Calculated properties

Task: estimate the LAK on r2SCAN geometries result for heavily Mn-doped 4H-SiC (P6_3mc) with 2.78% substitution on the Si sublattice (1.3×10²¹ cm⁻³) (r2SCAN cell dimensions of the dopant-free crystal, periodic neutral dopants, k site 4-fold coordinated by C, local point group 3m, spin-orbit effects excluded) (remark: not checked against measurements; another form is close in energy, and other methods may prefer it).
Answer: net magnetic moment per dopant 3 μB, magnetisation projected onto the Mn atom 3.06 μB and magnetic moment on the atoms neighboring Mn -0.29 μB

Q: What does HISS give for an O vacancy with added Cl near the interface of amorphous ZrO2 on amorphous Al2O3 (0.1 Å into the amorphous Al2O3 from interface 1) (remark: one site in one model; includes a wider rearrangement of the stack; a lower structure may be missing; not checked against measurements)?
A: The binding energy of Cl relative to a free Cl atom (positive if bound), Fermi level at the VBM of amorphous ZrO2 is -0.92 eV and the detachment energy of chlorine as a free atom when the Fermi level lies at midgap of amorphous ZrO2 is 2.01 eV.

Task: estimate the ωB97M-V//ωB97X-D3(BJ) result for the gas-phase abstraction Ru(C6H6)(chd) + Br → Ru(cyclo[CH2CHCHCHCHCH])(C6H6) + HBr (chd: 1,3-cyclohexadiene).
Answer: κ_Eckart (highest TS, 100 °C) 1, κ_Eckart (highest TS, 200 °C) 1, κ_Eckart (highest TS, 300 °C) 1 and κ_Eckart (highest TS, 400 °C) 1

Task: estimate the r²SCAN result for an O atom (bonded to 1 In, 1 Ga and 2 Zn; 2.88 Å from the defect) at an O vacancy holding one H (charge -1; as H on metal; the missing O was bonded to 3 In and 1 Zn; nearest metals In at 2.1 Å, In at 2.1 Å, In at 2.4 Å, Zn at 2.4 Å and Zn at 3.0 Å) in non-crystalline InGaZnO4 (remark: not checked against measurements; a learned potential made the glass; it may ionize in a larger cell; metals trap two of the electrons, and in HSE06 such forms are almost never as stable as charge +1; without the cell's charged background, about 0.2 eV higher per unit of positive charge; with the core hole its sign may differ).
Answer: O 1s binding energy shift in the initial-state approximation, relative to the O mean in the pristine film 0.34 eV and initial-state oxygen 1s core-electron binding energy minus that of the same atom without the defect 0.13 eV

Q: What does HSE give for a substitutional Mn impurity at the Hf site (Mn_Hf) in HfZrO4 (Pc, no. 7) (polar orthorhombic phase, Hf and Zr in alternate (001) planes, charge 0, spin 3/2, about C1 symmetry, nucleus: O with 1 Mn at 1.85 Å and 2 Zr at 2.06 to 2.23 Å, 1.85 Å from the atom with the most spin)?
A: The smallest-magnitude principal value of the ¹⁷O hyperfine tensor is -4.50 MHz, the ¹⁷O A-tensor eigenvalue of intermediate magnitude is -6.96 MHz, the largest-magnitude principal value of the ¹⁷O hyperfine tensor is 9.73 MHz and the core-polarization contribution to the ¹⁷O isotropic hyperfine coupling constant is -1.07 MHz.

Task: estimate the transition-state theory on r2SCAN+rVV10 result for the reaction Si-C + CH3OH → Si-OCH3 + H-C of one molecule with one Si-C bond in amorphous SiOCN with 11 at.% H (Si40O40N18C10H14 model) (at a 1.98 Å bond chosen for low transition-state and product energies, attacked Si: 2 O + 1 N + 1 C, leaving C: 2 H + 2 Si at 97°, 109° and 140° to the bond) (remark: not checked against measurements; the glass is a bond-switching model; no tunnelling or back reaction).
Answer: log10 of the pre-exponential factor in s⁻¹ at 900 °C, including the zero-point contribution 14.0

Task: estimate the r2SCAN+rVV10 result for the TiN/o-Hf0.5Zr0.5O2/TiN stack in short circuit ((001)-oriented Pca2_1 film, Ti-terminated (111) electrodes) (8 cation planes thick, ordered alloy, rock-salt TiN strained to fit the film, abrupt single-domain model, polarization counted from cubic fluorite, with Ta in place of all the outermost cations and 1/2 O added for each outermost cation at its top interface, polarized toward the top interface) (remark: not checked against measurements; the reference film became distorted at an interface).
Answer: shift in the top-electrode electron injection barrier, referenced to the stoichiometric interface 0.78 eV

Task: estimate the rev-vdW-DF2 + harmonic transition-state theory result for hydrogen in-diffusion at the ferromagnetic cobalt(0001) surface (depth window 0–2.15 Å → 2.15–4.3 Å for the most weakly bound of 10.5 H nm⁻² (5/cell), between the most stable sites of each window, other adatoms on the surface, no tunneling) (remark: not checked against measurements).
Answer: lg(k/s⁻¹) at 200 °C 6.7, lg(k/s⁻¹) at 300 °C 7.8 and lg(k/s⁻¹) at 400 °C 8.6

Task: estimate the rev-vdW-DF2 result for CCHCHCC on O-precovered Rh(211) (16.9 O/nm²) (A = 1.07 nm²) (remark: the surface itself rearranges; the layer rearranges into a higher form than its reference, and a lower one may exist; the layer has a lower arrangement that the search missed; may include a further rebuilding of the surface; the layer is metastable).
Answer: shortest C–Rh bond length between adsorbate and surface 1.96 Å, d_max(C-C) within the adsorbate 1.46 Å and longest C–H bond in the adsorbed species 1.10 Å

Task: estimate the LDA + Kubo-Greenwood on PBEsol geometries result for non-crystalline Ru54W36N10 (rapidly cooled from the melt, vibrations excluded) (remark: the same calculation in r2SCAN missed its lab check on glasses; not fully relaxed; a learned potential made the glass).
Answer: residual resistivity ρ_0 125 micro-ohm cm

Q: What does harmonic transition-state theory on RPBE//rev-vdW-DF2 give for dissociation of adsorbed (CH3)2NNH2 into adsorbed N(CH3)2 and NH2 on Ru(0001) with 1.9 cyclopentadienyl (Cp) per nm² already adsorbed (A = 1.59 nm²) (remark: may be too fast, as any rise to the separated fragments isn't counted; the reactant is unbound in this method, so this means little)?
A: The log₁₀ of the forward rate constant k_f (s⁻¹) at 200 °C is 9.2, the log₁₀ of the forward rate constant k_f (s⁻¹) at 300 °C is 9.9 and the log₁₀ of the forward rate constant k_f (s⁻¹) at 400 °C is 10.4.

Task: estimate the r2SCAN molecular dynamics result for the recoil ejection of HfF from the surface of reconstructed amorphous HfO2 with F (outward normal recoil of the whole HfF group, 2 Hf-O and 3 Hf-F bonds to the surface, Hf 1.90 Å below the highest atom, 1.19 nm² cell at 0 K) (remark: not checked against measurements; a learned potential made the glass; the threshold for a recoil of one of its atoms alone could be quite different).
Answer: threshold recoil energy at which the Hf leaves as HfF3O 16.6 eV

Q: What does DD-r2SCAN give for a substitutional O impurity at the As site next to a Ga-site vacancy (O_As–V_Ga) in GaAs (net magnetization 2 μB (q = 0), 1 μB (q = -1)) (remark: the carrier changes its orbital on the way; from an extrapolated curve; such barriers missed their lab check, and real ones can be far lower)?
A: The E_b,n (classical, CC diagram, q = 0 before capture) is 0.72 eV, the nonradiative electron capture barrier in the Marcus approximation, charge state 0 before capture is 1.09 eV, the classical thermal barrier for hole capture from the 1D configuration-coordinate model, starting charge state -1 is 0.01 eV and the Marcus barrier for hole capture in charge state -1 is 0.00 eV.

Q: What does r²SCAN give for V replacing Si at an edge-type threading dislocation with an a-type Burgers vector in SiC (P63mc, no. 186) (4H, Burgers vector b = 1/3⟨11-20⟩, dislocation line ∥ [0001], (1-100) glide plane, most stable core found, one defect every 10.1 Å along the dislocation) (remark: this method missed its lab check in Si; an electronic state is unsure; may not be converged with the cell's size; a better reconstructed core would probably bind less)?
A: The binding energy to the dislocation (positive = attractive) at a Fermi level 0.69 eV above the VBM is 2.29 eV and the binding energy to the dislocation (positive = attractive) at a Fermi level 1.38 eV above the VBM is 2.65 eV.

Q: What does GGA-PBEsol give for the band of the O-H stretch of weakly hydrogen-bonded OH bonded to Al (the lower in wavenumber of 2 such; 6 modes per cell) on AlN(0001) with H2O on one quarter of the topmost Al atoms and OH on all the others (simulation cell of 1.0 nm²) (remark: not checked against measurements; the slab has an unscreened polarization field; rough, from few k-points)?
A: The infrared intensity per cell, sum of the two in-plane polarizations is 1300 km/mol.

Task: estimate the RPBE on rescaled r2SCAN geometries result for an unsupported (0001) film with a thickness of 1.28 nm, made of WC (P-6m2, no. 187) (9 atomic layers thick, W-terminated top and bottom, top side covered with 6.8 ordered N adatoms per nm², current in the [11-20] direction at 300 K) (remark: not checked against measurements).
Answer: G_ball/W (ΔE_F = -0.2 eV) 8.02 G₀/nm, G_ball/W (ΔE_F = -0.1 eV) 7.60 G₀/nm, G_ball/W (ΔE_F = +0.1 eV) 6.65 G₀/nm and G_ball/W (ΔE_F = +0.2 eV) 5.87 G₀/nm

Task: estimate the rev-vdW-DF2 result for PtF4* → PtF3* + F* on Pt(111).
Answer: Pt-F bond length in the transition state (breaking bond) 2.40 Å, abs(ν_imag) at the TS, rigid slab 115 cm-1, q_ads(TS), net Bader charge -1.01 e and ZPE correction to the forward barrier -0.03 eV

Task: estimate the PBEsol on r2SCAN geometries result for Cr solute in TiAl3 (I4/mmm, no. 139) (element-rich limits at μ_i = μ_i(pure element) or where a vacancy formation energy reaches zero, other compounds neglected) (remark: the same calculation in r2SCAN missed its lab check; this route is in doubt).
Answer: activation energy for Al-vacancy-mediated diffusion at equilibrium under Ti-rich conditions, referenced to the most stable site 2.70 eV and Al-rich equilibrium activation enthalpy of diffusion via V_Al, with its most stable site as the zero of energy 5.26 eV

Task: estimate the r²SCAN result for As in an interstitial position (As_i) in MgO (q = -1).
Answer: distance between As and its nearest O neighbour 1.79 Å, bond-stretching force constant k between As and its nearest O neighbor 26.0 eV/Å², As–Mg distance to the 3 nearest Mg neighbors 2.26 Å and As–Mg bond-stretching stiffness for each of the 3 Mg atoms closest to As 13.6 eV/Å²

Task: estimate the optB86b-vdW on r2SCAN geometries result for dissolved Sn in VN (P-6m2) (rich limits set by the pure elements or spontaneous vacancies, ignoring other compounds) (remark: not checked against measurements).
Answer: activation energy for interstitial diffusion at equilibrium under V-rich conditions, referenced to the most stable site 10.79 eV and activation energy for interstitial diffusion at equilibrium under N-rich conditions, referenced to the most stable site 13.52 eV

Q: What does r2SCAN-D4 on a saddle from the learned potential OrbMol-v2 give for the gas-phase ligand exchange PtF6 + SiH3N(CH3)2 → Pt(N(CH3)2)F5 + SiH3F (remark: not checked against measurements; DFT didn't confirm this saddle; strong spin-orbit coupling is left out)?
A: The E(TS1) − E(separated reactants), triplet path, step 1 of 2 is -155.0 kJ mol⁻¹.

Q: What does HSE give for near-interface N_O in an a-Al2O3/a-InGa3Zn2O8 stack (a-Al2O3 side, 1.8 Å from interface 1, local coordination 2 Al + 1 Ga) (remark: one site in one model; includes a wider rearrangement of the stack; not converged with the cell's size; this method missed its lab check)?
A: The Fermi level above the amorphous InGa3Zn2O8 VBM at which charge states +3 and +2 have equal formation energy is 1.15 eV, the depth of the (+3/+2) defect level below the conduction band edge of amorphous InGa3Zn2O8 is 1.71 eV, the Fermi level above the amorphous Al2O3 VBM at which charge states +3 and +2 have equal formation energy is 0.86 eV and the depth of the (+3/+2) defect level below the conduction band edge of amorphous Al2O3 is 4.58 eV.

Q: What does TASK on r2SCAN geometries give for Si3Ge (P-4m2) with V on 6.25% of the Ge sites (7.5×10²⁰ cm⁻³) (ordered alloy, periodic array of neutral dopants, at the undoped r2SCAN lattice, no spin-orbit coupling) (remark: not checked against measurements; the valence band edge is ill-defined)?
A: The mean energy of the lowest majority-spin V d level in the valence band (above the valence band edge) is -0.870 eV, the bottom of the lowest majority-spin V d level in the valence band (above the valence band edge) is -1.69 eV, the top of the lowest majority-spin V d level in the valence band (above the valence band edge) is -0.480 eV, the filling of the lowest majority-spin V d level in the valence band is 100 % and the share on V of the lowest majority-spin V d level in the valence band is 50 %.

Task: estimate the GGA-PBEsol result for the band of the symmetric Si-C stretch of CH3 bonded to Si (one mode per cell) at the reacting site after the step SiMe3* → SiMe2* + Me* (earlier: SiMe3(NMe2) dissociates at its bond to NMe2) on bare Ir(111) surface (simulation cell of 1.0 nm²) (remark: not checked against measurements; the product may have lower forms).
Answer: surface-normal component of the infrared intensity per cell 11 km/mol